Computed values

compound & space group & theory & net moment [μB per atom] \\
\hline
Li3BiO4 & Pmn21 & r²SCAN & 0.00 \\